First-principles data

[r²SCAN with half a core hole] amorphous In-Ga-Zn-O (In:Ga:Zn = 1:3:6), mean spectrum of 8 random O atoms, defect-free, quenched sample 1, 1 eV broadening, energy scale calibrated to ZnO's measured peak (remark: such values missed their lab check; a learned potential made the glass): rising-edge energy at 0.25 Mb in the O K-edge absorption spectrum = 532.00 eV, intensity-weighted mean energy of the O K-edge absorption (528–548 eV) = 538.92 eV, oxygen K-edge absorption peak energy (1st of 2 peaks) = 535.1 eV, photon energy of O K-edge absorption peak 2 of 2 = 537.5 eV
[ωB97M-V//ωB97X-D3(BJ)] PH3⁺ + Mo(CO)5 + 2e⁻ fragmentation channel of gas-phase Mo(CO)5(PH3) under electron impact (remark: not checked against measurements): thermochemical reaction threshold ΔE(0 K) = 11.21 eV